Relaxed structures from a DFT study of an N vacancy near the interface of amorphous Al2O3 on amorphous Si3N4

They can include metastable forms and reference structures, such as a clean host or a free molecule. Learned potentials proposed many of the starting structures, and made any amorphous part.

A periodic cell (Al52N71O78Si54, charge +2, net moment 1 μB), relaxed in r2SCAN:
255
Lattice="11 0 0 0 11 0 0 0 22.616" pbc="T T T"
Si 0.828 6.207 0.119
Si 5.736 1.139 0.224
N 6.536 2.676 0.168
O 0.038 4.757 0.222
N 4.396 4.83 0.221
N 10.653 1.932 0.373
O 10.983 7.535 0.488
N 0.09 10.258 0.452
Si 5.869 4.189 0.68
Si 10.104 8.889 0.692
Al 8.648 2.373 0.829
N 2.164 3.221 0.829
Al 1.96 9.957 0.858
O 8.559 0.565 1.079
Si 3.072 1.768 1.157
N 2.119 6.056 1.206
Si 3.048 4.622 1.266
N 6.857 9.164 1.32
Si 3.262 7.332 1.399
Si 0.123 0.678 1.511
N 8.7 6.012 1.57
N 1.839 0.665 1.656
N 6 0.601 1.812
Si 7.427 10.708 1.947
N 2.51 8.713 2.065
N 6.26 4.668 2.272
N 9.518 8.909 2.271
N 4.669 7.024 2.366
N 8.64 3.213 2.506
Si 7.942 4.785 2.518
Si 5.904 8.342 2.486
N 4 1.934 2.59
Si 8.754 7.381 2.611
N 3.538 4.531 2.995
Si 4.852 0.408 3.098
Si 4.974 5.478 3.138
N 10.819 0.318 3.159
N 4.942 9.552 3.223
N 7.156 7.461 3.294
Si 3.303 9.218 3.496
Si 9.657 10.078 3.561
N 8.061 10.731 3.59
Si 1.438 0.724 3.783
Si 3.332 2.98 3.761
N 3.026 10.927 3.89
N 1.642 2.449 4.047
N 9.722 6.967 3.957
Si 8.734 3.228 4.203
N 8.15 5 4.333
N 5.684 0.837 4.534
Si 7.077 6.462 4.662
N 10.296 3.877 4.773
Si 9.829 5.521 4.834
N 5.56 5.686 4.758
Si 7.266 0.423 4.941
N 2.783 8.779 5.131
N 10.063 9.397 5.112
N 7.941 2.174 5.281
Si 0.656 3.029 5.33
N 4.01 2.818 5.375
N 1.202 0.178 5.521
Si 9.453 7.824 5.464
Si 2.786 10.497 5.58
Si 4.948 1.435 5.904
N 7.71 7.439 5.909
N 10.242 6.469 6.218
N 7.269 10.293 6.299
Si 10.957 10.338 6.269
Si 5.197 5.513 6.422
Si 2.973 7.812 6.5
N 3.868 0.303 6.612
N 1.483 3.704 6.629
N 4.657 7.216 6.718
Si 7.332 2.909 6.788
Si 3.205 3.427 6.76
N 9.83 0.447 7.005
Si 7.264 8.629 7.037
N 6.164 1.666 7.139
N 3.805 4.937 7.107
N 6.369 4.389 7.213
N 1.858 6.69 7.257
Si 10.197 2.003 7.489
Si 8.414 10.656 7.515
Si 0.176 6.42 7.605
N 0.524 9.394 7.576
N 8.826 8.975 7.67
N 8.777 2.874 7.839
N 3.239 8.967 7.832
Si 3.596 0.807 8.231
N 3.552 2.504 8.159
Si 4.611 7.987 8.237
Si 0.913 3.893 8.331
Si 2.963 5.831 8.307
N 6.249 8.403 8.515
N 10.727 5.033 8.585
Si 10.217 8.866 8.585
Si 1.879 9.621 8.634
N 0.358 2.327 8.711
Si 6.351 1.132 8.799
N 2.127 0.285 8.857
N 10.675 7.352 8.941
N 7.7 0.07 9.016
Si 6.141 4.096 9.016
N 2.224 4.57 9.165
N 4.864 0.487 9.354
N 3.87 6.882 9.397
N 6.807 2.575 9.525
Si 8.39 3.28 9.518
Si 3.376 3.401 9.65
N 7.61 4.845 9.572
Si 1.343 1.453 9.847
N 10.003 9.85 9.909
N 4.773 4.316 9.995
Si 10.615 6.086 10.017
Si 6.266 8.443 10.26
N 1.648 9.106 10.26
Si 8.461 10.339 10.414
N 2.491 2.404 10.705
Al 3.135 8.122 10.714
O 6.352 6.755 10.832
N 4.772 9.114 10.805
N 9.427 3.072 10.861
Si 7.725 5.764 10.918
Si 4.669 10.859 10.935
O 9.255 6.263 10.969
Si 0.344 9.983 10.978
N 0.385 0.779 11.106
Al 4.636 5.805 11.072
O 0.781 5.998 11.092
N 7.548 9.057 11.164
Si 9.923 1.591 11.611
N 8.725 0.432 11.662
O 3.335 0.068 11.951
O 3.5 6.918 11.958
N 5.74 0.482 12.103
Al 2.743 1.732 12.406
O 7.702 4.976 12.437
O 10.931 9.4 12.377
Al 9.254 3.988 12.483
O 5.007 5.152 12.787
Al 0.987 5.819 12.793
Al 7.407 0.324 12.875
Al 7.316 8.474 12.956
O 4.049 2.789 13.104
O 9.876 2.322 13.215
O 2.03 4.451 13.345
O 10.603 4.728 13.268
Al 5.417 1.793 13.441
Al 4.745 10.281 13.377
Al 4.317 7.303 13.502
O 6.172 7.255 13.456
O 1.482 1.718 13.749
O 1.236 7.19 13.749
Al 9.938 9.708 13.696
Al 6.504 5.501 13.809
O 8.869 8.264 13.808
O 7.146 1.804 13.907
Al 0.675 3.38 13.93
Al 3.723 4.418 13.945
O 3.942 8.907 13.936
O 6.631 9.869 13.853
O 8.763 10.909 14.246
O 4.49 0.631 14.463
O 3.858 6.18 14.784
O 0.299 9.887 14.834
Al 8.825 1.714 14.858
Al 0.897 8.225 15.015
Al 1 0.55 15.069
O 5.944 4.265 15.127
O 7.853 5.967 15.076
Al 8.803 7.423 15.402
O 8.752 3.438 15.485
Al 7.465 10.264 15.531
O 3.372 3.681 15.644
O 10.502 1.259 15.728
O 0.547 3.582 15.697
O 10.524 7.424 15.937
O 2.336 0.135 16.121
Al 4.25 0.256 16.184
Al 7.446 4.566 16.169
Al 3.093 6.777 16.225
O 2.192 8.297 16.209
O 8.07 8.769 16.324
O 8.157 0.876 16.429
O 6.02 10.71 16.382
Al 4.928 3.45 16.483
O 1.747 5.694 16.581
Al 10.06 3.606 16.657
Al 1.974 3.943 16.691
O 4.847 1.757 16.9
Al 0.166 6.32 17.161
Al 6.587 1.294 17.271
O 6.79 3.192 17.334
O 9.76 5.23 17.339
Al 2.325 9.727 17.279
Al 9.873 0.83 17.364
O 6.764 5.686 17.547
O 3.977 10.117 17.598
O 4.115 6.851 17.651
O 9.57 2.518 17.969
O 4.507 4.17 18.056
O 9.496 10.205 18.064
Al 5.81 6.983 18.218
Al 8.142 8.971 18.198
O 1.467 3.437 18.313
O 6.313 8.624 18.31
O 0.434 0.813 18.386
O 1.295 9.289 18.596
Al 6.262 4.328 18.707
Al 5.358 10.103 18.688
O 6.655 0.378 18.828
O 0.797 6.463 18.786
O 8.926 7.477 18.796
Al 9.131 5.781 19.302
Al 3.6 6.271 19.283
Al 10.91 10.279 19.258
Al 1.427 1.93 19.42
Al 9.174 3.168 19.532
Al 3.952 3.396 19.607
O 7.862 4.472 19.574
O 3.214 1.812 19.707
O 10.298 4.502 19.753
O 5.313 6.172 19.828
Al 1.225 7.844 19.845
Al 1.057 4.829 19.887
O 2.899 4.826 19.952
O 3.033 7.77 20.002
O 7.914 9.449 20.123
O 5.634 3.428 20.154
O 4.437 10.205 20.2
Al 7.832 0.3 20.282
O 8.057 2.082 20.332
O 9.724 0.25 20.444
O 10.813 8.795 20.4
Al 9.161 8.189 20.581
O 1.363 0.568 20.748
O 0.988 3.168 20.909
Al 3.249 0.387 20.981
O 9.018 6.462 21.033
O 1.097 6.321 21.139
Al 7.139 3.403 21.154
Al 4.02 8.747 21.209
O 5.827 8.118 21.456
Al 10.868 0.511 21.677
O 6.656 0.091 21.781
Al 5.253 6.357 21.789
O 2.815 9.822 21.979
Al 7.019 9.255 22.104
O 8.719 3.737 22.174
O 6.741 5.262 22.178
O 8.842 8.789 22.271
Al 8.641 5.482 22.431
N 4.058 1.213 22.478
Si 0.703 3.269 22.549
O 3.834 7.447 22.473

A periodic cell (Al52N71O78Si54, charge +3), relaxed in HSE06:
255
Lattice="11 0 0 0 11 0 0 0 22.616" pbc="T T T"
Si 0.843 6.211 0.121
Si 5.756 1.146 0.229
N 6.553 2.687 0.174
O 0.063 4.76 0.237
N 4.421 4.848 0.226
N 10.67 1.943 0.365
O 0.01 7.544 0.504
N 0.11 10.269 0.452
Si 5.894 4.209 0.676
Si 10.127 8.893 0.694
Al 8.652 2.389 0.832
N 2.191 3.224 0.824
Al 1.973 9.971 0.866
O 8.602 0.58 1.101
Si 3.09 1.771 1.152
N 2.137 6.059 1.212
Si 3.071 4.63 1.256
N 6.893 9.167 1.323
Si 3.272 7.341 1.395
Si 0.104 0.687 1.499
N 8.723 6.027 1.58
N 1.836 0.684 1.697
N 6.035 0.601 1.811
Si 7.459 10.71 1.945
N 2.524 8.722 2.068
N 6.285 4.685 2.271
N 9.537 8.924 2.278
N 4.682 7.044 2.365
N 8.652 3.227 2.522
Si 7.963 4.805 2.517
Si 5.918 8.355 2.475
N 4.046 1.923 2.566
Si 8.756 7.404 2.611
N 3.578 4.536 2.985
Si 4.884 0.401 3.086
Si 5.001 5.501 3.122
N 10.825 0.342 3.152
N 4.957 9.564 3.21
N 7.159 7.466 3.293
Si 3.32 9.228 3.492
Si 9.673 10.1 3.559
N 8.077 10.748 3.597
Si 1.472 0.735 3.701
Si 3.416 2.982 3.723
N 1.697 2.495 3.923
N 3.052 10.944 3.884
N 9.704 6.987 3.974
Si 8.717 3.236 4.212
N 8.158 5.002 4.35
N 5.694 0.835 4.535
Si 7.08 6.475 4.663
N 10.297 3.88 4.801
N 5.569 5.694 4.756
Si 7.273 0.429 4.941
Si 9.8 5.548 4.854
Si 0.804 3.244 5.099
N 2.792 8.803 5.13
N 10.062 9.433 5.122
N 7.935 2.195 5.308
N 4.006 2.788 5.365
N 1.206 0.23 5.48
Si 9.44 7.859 5.478
Si 2.776 10.521 5.561
Si 4.945 1.41 5.904
N 7.704 7.454 5.911
N 10.227 6.494 6.224
Si 10.982 10.38 6.25
N 7.269 10.294 6.294
Si 5.168 5.503 6.406
Si 2.967 7.827 6.496
N 3.858 0.295 6.618
N 1.426 3.567 6.595
N 4.629 7.194 6.734
Si 7.294 2.909 6.807
Si 3.191 3.378 6.752
N 9.832 0.501 7.001
N 3.755 4.912 7.045
Si 7.255 8.63 7.044
N 6.153 1.651 7.146
N 6.338 4.383 7.226
N 1.849 6.688 7.223
Si 8.41 10.65 7.496
Si 0.177 6.438 7.595
N 8.836 8.981 7.649
N 0.526 9.429 7.562
N 3.23 8.966 7.836
Si 10.033 1.881 7.871
N 8.727 2.886 7.921
Si 3.596 0.793 8.238
N 3.543 2.49 8.162
Si 4.595 7.981 8.248
Si 0.867 3.888 8.298
Si 2.955 5.824 8.269
N 10.701 5.043 8.549
N 6.239 8.405 8.509
Si 10.228 8.876 8.573
Si 1.876 9.628 8.639
Si 6.333 1.119 8.803
N 0.347 2.327 8.776
N 2.122 0.294 8.873
N 10.698 7.365 8.936
N 7.718 0.091 9.002
Si 6.091 4.093 9.02
N 2.193 4.552 9.1
N 4.859 0.464 9.357
N 3.845 6.869 9.386
N 6.739 2.568 9.546
Si 8.299 3.285 9.606
Si 3.343 3.406 9.638
N 7.545 4.836 9.61
Si 1.369 1.441 9.903
N 9.998 9.873 9.884
N 4.722 4.334 9.98
Si 10.598 6.085 10.001
Si 6.25 8.44 10.26
N 1.632 9.11 10.257
Si 8.453 10.332 10.412
N 2.488 2.428 10.725
Al 3.119 8.117 10.709
O 6.336 6.764 10.832
N 4.752 9.104 10.783
N 9.382 3.062 10.891
Si 7.707 5.776 10.936
O 9.228 6.286 10.92
Si 4.652 10.847 10.946
Si 0.328 9.984 10.976
N 0.367 0.779 11.121
Al 4.621 5.809 11.074
O 0.751 5.953 11.079
N 7.534 9.057 11.155
Si 9.9 1.582 11.641
N 8.708 0.421 11.659
O 3.316 0.091 11.923
O 3.481 6.91 11.947
N 5.73 0.452 12.118
Al 2.763 1.745 12.427
O 10.884 9.385 12.354
Al 9.244 3.97 12.528
O 7.716 4.997 12.451
O 5.007 5.169 12.788
Al 0.989 5.807 12.783
Al 7.405 0.312 12.889
Al 7.32 8.474 12.96
O 4.068 2.792 13.125
O 9.844 2.299 13.224
O 10.623 4.693 13.266
O 2.051 4.459 13.35
O 6.175 7.258 13.448
Al 4.782 10.26 13.406
Al 5.414 1.771 13.459
Al 4.318 7.287 13.487
O 1.208 7.186 13.729
Al 9.937 9.698 13.704
O 1.486 1.727 13.753
Al 6.504 5.515 13.825
O 8.864 8.261 13.816
O 7.14 1.789 13.911
O 3.941 8.892 13.895
O 6.636 9.86 13.868
Al 0.717 3.392 13.956
Al 3.74 4.427 13.967
O 8.764 10.901 14.249
O 4.483 0.612 14.47
O 3.864 6.186 14.788
O 0.317 9.883 14.809
Al 8.828 1.707 14.866
Al 0.904 8.216 15.007
Al 1.005 0.547 15.072
O 5.942 4.277 15.13
O 7.849 5.975 15.087
Al 8.806 7.426 15.414
O 8.752 3.442 15.477
Al 7.475 10.266 15.547
O 10.506 1.251 15.729
O 0.559 3.582 15.715
O 3.378 3.695 15.661
O 10.53 7.427 15.937
O 2.337 0.132 16.124
Al 4.251 0.261 16.196
Al 7.444 4.572 16.176
Al 3.102 6.778 16.233
O 2.202 8.298 16.197
O 8.08 8.773 16.335
O 8.16 0.877 16.43
O 6.025 10.711 16.39
Al 4.936 3.457 16.495
O 1.751 5.703 16.587
Al 10.059 3.615 16.651
Al 1.983 3.955 16.712
O 4.86 1.762 16.892
Al 0.169 6.325 17.165
Al 6.592 1.295 17.272
O 6.795 3.196 17.332
O 9.764 5.237 17.336
Al 2.33 9.723 17.276
Al 9.882 0.838 17.371
O 6.763 5.688 17.558
O 3.98 10.122 17.602
O 4.118 6.855 17.663
O 9.574 2.526 17.958
O 4.519 4.171 18.067
O 9.49 10.219 18.075
Al 5.811 6.986 18.231
Al 8.145 8.976 18.208
O 1.482 3.446 18.329
O 6.321 8.627 18.32
O 0.435 0.824 18.401
O 1.288 9.29 18.582
Al 6.272 4.328 18.709
Al 5.366 10.108 18.687
O 6.667 0.379 18.831
O 0.795 6.465 18.791
O 8.932 7.487 18.811
Al 9.144 5.79 19.313
Al 3.601 6.289 19.299
Al 10.911 10.283 19.254
Al 1.442 1.939 19.429
Al 9.178 3.179 19.517
Al 3.961 3.413 19.618
O 7.871 4.48 19.579
O 3.228 1.829 19.723
O 10.305 4.503 19.753
O 5.31 6.197 19.844
Al 1.225 7.851 19.84
Al 1.065 4.832 19.887
O 2.907 4.84 19.957
O 3.028 7.787 20.009
O 7.916 9.453 20.149
O 5.646 3.445 20.164
O 4.445 10.212 20.201
Al 7.848 0.308 20.282
O 8.077 2.092 20.335
O 9.734 0.251 20.45
O 10.825 8.807 20.402
Al 9.176 8.197 20.587
O 1.384 0.581 20.755
O 1 3.18 20.913
Al 3.267 0.397 20.982
O 9.032 6.471 21.04
O 1.102 6.324 21.143
Al 7.157 3.41 21.154
Al 4.025 8.76 21.213
O 5.829 8.136 21.479
Al 10.886 0.519 21.669
O 6.68 0.107 21.794
Al 5.263 6.376 21.79
O 2.836 9.842 21.995
Al 7.04 9.266 22.097
O 8.724 3.754 22.194
O 6.755 5.283 22.188
O 8.866 8.79 22.281
Al 8.646 5.498 22.435
N 4.076 1.21 22.486
Si 0.724 3.278 22.548
O 3.836 7.456 22.473

A periodic cell (Al52N71O78Si54, charge +2, net moment 1 μB), relaxed in HSE06:
255
Lattice="11 0 0 0 11 0 0 0 22.616" pbc="T T T"
Si 0.828 6.208 0.121
Si 5.737 1.143 0.236
N 6.534 2.683 0.173
O 0.046 4.757 0.23
N 4.4 4.843 0.23
N 10.656 1.935 0.373
O 10.988 7.538 0.491
N 0.093 10.262 0.455
Si 5.873 4.202 0.683
Si 10.107 8.89 0.695
Al 8.64 2.384 0.84
N 2.171 3.223 0.833
Al 1.962 9.966 0.869
O 8.566 0.577 1.097
Si 3.072 1.77 1.167
N 2.121 6.058 1.207
Si 3.052 4.625 1.272
N 6.868 9.17 1.329
Si 3.262 7.334 1.4
Si 0.109 0.679 1.513
N 8.7 6.02 1.573
N 1.829 0.673 1.681
N 6.004 0.604 1.82
Si 7.432 10.713 1.956
N 2.513 8.715 2.068
N 6.264 4.679 2.273
N 9.518 8.913 2.274
N 4.667 7.033 2.371
N 8.637 3.225 2.514
Si 7.944 4.798 2.522
Si 5.905 8.348 2.486
N 4.002 1.931 2.595
Si 8.748 7.39 2.614
N 3.546 4.53 2.995
Si 4.853 0.405 3.103
Si 4.979 5.485 3.137
N 10.818 0.317 3.159
N 4.944 9.558 3.216
N 7.152 7.461 3.293
Si 3.31 9.217 3.497
Si 9.657 10.082 3.564
N 8.062 10.736 3.599
Si 1.448 0.724 3.76
Si 3.333 2.979 3.762
N 3.036 10.928 3.889
N 1.644 2.45 4.044
N 9.707 6.973 3.965
Si 8.732 3.238 4.21
N 8.151 5.003 4.339
N 5.685 0.833 4.539
Si 7.082 6.466 4.662
N 10.295 3.884 4.776
Si 9.824 5.529 4.838
N 5.564 5.692 4.758
Si 7.268 0.431 4.95
N 2.798 8.783 5.133
N 10.061 9.4 5.112
N 7.94 2.18 5.285
Si 0.659 3.033 5.32
N 4.01 2.816 5.375
N 1.203 0.176 5.505
Si 9.444 7.832 5.473
Si 2.785 10.499 5.575
Si 4.943 1.432 5.904
N 7.707 7.446 5.91
N 10.244 6.479 6.216
N 7.279 10.295 6.304
Si 10.962 10.34 6.262
Si 5.2 5.509 6.419
Si 2.981 7.815 6.502
N 3.862 0.304 6.612
N 1.483 3.698 6.622
N 4.654 7.207 6.727
Si 7.329 2.903 6.795
Si 3.204 3.423 6.758
N 9.84 0.449 7.005
Si 7.268 8.635 7.038
N 6.164 1.656 7.133
N 3.808 4.931 7.1
N 6.367 4.382 7.211
N 1.866 6.691 7.248
Si 10.197 2.005 7.49
Si 8.427 10.655 7.514
Si 0.186 6.425 7.598
N 0.532 9.393 7.566
N 8.838 8.972 7.658
N 8.776 2.869 7.839
N 3.246 8.968 7.832
Si 3.597 0.805 8.23
N 3.554 2.501 8.156
Si 4.615 7.987 8.24
Si 0.919 3.895 8.319
Si 2.973 5.831 8.295
N 6.253 8.404 8.511
N 10.734 5.037 8.571
Si 10.228 8.864 8.578
Si 1.883 9.622 8.63
N 0.361 2.332 8.705
Si 6.351 1.12 8.789
N 2.127 0.287 8.854
N 10.687 7.351 8.937
N 7.704 0.063 9.012
Si 6.136 4.087 9.006
N 2.228 4.572 9.153
N 4.865 0.482 9.35
N 3.874 6.88 9.393
N 6.801 2.567 9.51
Si 8.381 3.268 9.514
Si 3.374 3.402 9.641
N 7.601 4.828 9.572
Si 1.344 1.457 9.841
N 10.004 9.846 9.901
N 4.771 4.316 9.987
Si 10.617 6.079 10.007
Si 6.267 8.436 10.255
N 1.649 9.108 10.254
Si 8.461 10.329 10.409
N 2.492 2.407 10.7
Al 3.138 8.122 10.705
O 6.358 6.75 10.823
N 4.774 9.109 10.792
N 9.416 3.056 10.854
Si 7.724 5.751 10.913
O 9.253 6.247 10.95
Si 4.668 10.853 10.929
Si 0.345 9.988 10.969
N 0.381 0.781 11.095
Al 4.637 5.806 11.059
O 0.772 5.98 11.091
N 7.546 9.051 11.16
Si 9.917 1.581 11.608
N 8.727 0.413 11.664
O 3.339 0.073 11.938
O 3.501 6.913 11.943
N 5.74 0.464 12.104
Al 2.747 1.731 12.4
O 7.708 4.971 12.432
O 10.933 9.409 12.368
Al 9.259 3.975 12.472
O 5.004 5.162 12.789
Al 0.986 5.807 12.789
Al 7.408 0.313 12.877
Al 7.321 8.471 12.952
O 4.054 2.781 13.115
O 9.859 2.309 13.205
O 2.037 4.448 13.349
O 10.613 4.701 13.258
Al 5.411 1.768 13.444
O 6.184 7.247 13.446
Al 4.758 10.262 13.37
Al 4.328 7.28 13.486
O 1.48 1.715 13.745
O 1.212 7.176 13.75
Al 9.938 9.71 13.686
Al 6.511 5.499 13.808
O 8.871 8.266 13.809
O 7.137 1.787 13.909
Al 0.689 3.377 13.936
O 3.955 8.885 13.905
O 6.637 9.861 13.854
Al 3.728 4.417 13.953
O 8.764 10.904 14.249
O 4.487 0.605 14.459
O 3.858 6.179 14.785
O 0.301 9.882 14.824
Al 8.821 1.71 14.855
Al 0.891 8.217 15.012
Al 0.999 0.544 15.067
O 5.945 4.27 15.127
O 7.851 5.969 15.082
Al 8.802 7.427 15.404
O 8.747 3.435 15.483
Al 7.469 10.263 15.531
O 10.502 1.255 15.728
O 0.551 3.579 15.703
O 3.374 3.69 15.655
O 10.52 7.423 15.941
O 2.333 0.128 16.118
Al 4.252 0.25 16.181
Al 7.443 4.568 16.171
Al 3.091 6.774 16.224
O 2.191 8.295 16.202
O 8.071 8.77 16.329
O 8.156 0.874 16.427
O 6.023 10.705 16.385
Al 4.933 3.451 16.485
O 1.744 5.696 16.587
Al 10.057 3.604 16.651
Al 1.974 3.948 16.7
O 4.855 1.755 16.881
Al 0.161 6.316 17.163
Al 6.586 1.287 17.266
O 6.788 3.19 17.33
O 9.759 5.226 17.334
Al 2.322 9.724 17.276
Al 9.871 0.833 17.366
O 6.752 5.682 17.554
O 3.975 10.118 17.595
O 4.106 6.849 17.659
O 9.567 2.52 17.963
O 4.511 4.161 18.061
O 9.485 10.214 18.071
Al 5.8 6.979 18.228
Al 8.135 8.973 18.203
O 1.47 3.438 18.319
O 6.308 8.621 18.315
O 0.426 0.82 18.397
O 1.283 9.292 18.587
Al 6.263 4.319 18.703
Al 5.355 10.103 18.689
O 6.653 0.375 18.828
O 0.785 6.463 18.789
O 8.917 7.479 18.807
Al 9.13 5.785 19.314
Al 3.589 6.286 19.295
Al 10.901 10.283 19.257
Al 1.429 1.935 19.43
Al 9.165 3.174 19.52
Al 3.95 3.408 19.613
O 7.86 4.475 19.574
O 3.213 1.825 19.725
O 10.293 4.5 19.752
O 5.296 6.193 19.842
Al 1.213 7.847 19.839
Al 1.052 4.83 19.891
O 2.894 4.834 19.948
O 3.015 7.783 20.009
O 7.908 9.452 20.132
O 5.634 3.441 20.159
O 4.429 10.209 20.2
Al 7.833 0.302 20.284
O 8.057 2.087 20.329
O 10.808 8.8 20.396
O 9.723 0.251 20.452
Al 9.158 8.194 20.585
O 1.367 0.575 20.754
O 0.987 3.176 20.915
Al 3.252 0.395 20.991
O 9.013 6.466 21.038
O 1.089 6.32 21.14
Al 7.14 3.405 21.158
Al 4.013 8.755 21.215
O 5.819 8.131 21.476
Al 10.871 0.514 21.679
O 6.659 0.1 21.791
Al 5.246 6.368 21.797
O 2.822 9.836 21.994
Al 7.02 9.264 22.113
O 8.711 3.744 22.185
O 6.736 5.272 22.184
O 8.846 8.793 22.275
Al 8.63 5.489 22.436
N 4.059 1.213 22.493
O 3.827 7.452 22.475
Si 0.709 3.271 22.554
